DFT results

[rev-vdW-DF2] BaIn (space group Cmcm): net spin moment = 0.00 μB/atom
[OFR2] CuPd7 (space group Fm-3m, no. 225): net spin moment = 0.00 μB/atom
[r2SCAN meta-GGA] In2GeS (space group I-42d, no. 122): net spin moment = 0.00 μB/atom
[r²SCANh] BaSr3Ti4O12 (space group P4/mmm): net spin moment = 0.00 μB/atom
[r2SCAN meta-GGA] RbThF5 (space group C2/c): net spin moment = 0.00 μB/atom
[DFT (PBEsol)] Ga6La4O15 (space group Ima2, no. 46): net spin moment = 0.00 μB/atom
[r²SCAN+rVV10] IrRbS2 (space group R-3m, no. 166): net spin moment = 0.00 μB/atom
[r2SCAN meta-GGA] Ni3Pr2Ge5 (space group Ibam, no. 72) (remark: 4f moments left out): net spin moment = 0.00 μB/atom